DFT results

zinc-blende GaAs, substitutional Li on the Ga site, charge -2
functional: r2SCAN meta-GGA
remark: such values missed their lab check; one k-point can split like atoms by about 0.3 eV
As 3d ΔBE (initial state, defective minus perfect crystal, 4-atom average at 2.4 Å from the defect center): -1.14 eV